{"formula": "C49 zirconium disilicide", "case": "Fe dopant on a Si site (next to 2 Si and 6 Zr), sublattice concentration 1/36", "xc": "rMS-RPBEl", "remark": "doubtful: it includes the strain energy of another functional's geometry", "substitution energy [eV]": 0.79}